Formula; Symmetry; System; Theory; Remark; Magnetization M [μ_B/atom]
Ag6Cu2Ti; Immm; -; DFT-HSE06; doubtful: the run may have ended in a false, metastable or unconverged electronic or spin state; 0.23
CuMoO4; Cmcm; (110) surface, 9.6 Å film; HISS; doubtful: the cells may be in different spin or electronic states, so their differences needn't come from the stated change; 0.17
Ag2Au8Cr; P-1; (100) face, 9.8 Å film; DFT-HSE06; not the ground state; 0.40
BiUTe; P4/nmm; (101) face, 7.8 Å film; DFT-PBEsol; -; 0.92
Mn4GeS8; F-43m; (001) surface, 9.3 Å film; r2SCAN+rVV10; -; 1.21
V2Ga2O7; C2/m; -; DFT (LDA); -; 0.18
BiMnCuSe3; P21/m; (010) face, 3.9 Å film; DFT-r2SCAN; not the ground state; 0.83
MnCs2Cl6; Fm-3m; -; vdW-DF2; -; 0.33
Co2PtNi2; R-3m; -; DFT (LDA); -; 0.99
Ga5Mn2; P4/mbm; (100) face, 4.3 Å film; DFT-PBEsol; -; 0.52
ZnNi8Co2; C2/m; (100) face, 12.2 Å film; DFT-PBEsol; -; 0.72
Cr6YGe6; P6/mmm; (10-11) face, 7.7 Å film; DFT-PBEsol; doubtful; 0.17